DFT results

With r²SCAN, we obtain for orthorhombic TaGaB [Cmcm] a net spin moment of 0.00 μB per atom.
Calculations on trigonal ordered ZrSe0.25S1.75 [P3m1] with r²SCAN yield a net spin moment of 0.00 μB per atom.
With r2SCAN+rVV10, we obtain for trigonal LaCuTeSe [P3m1] a net spin moment of 0.00 μB per atom.
With r2SCAN+rVV10, we obtain for GeSbSe2Br [R-3m] a net spin moment of 0.00 μB per atom.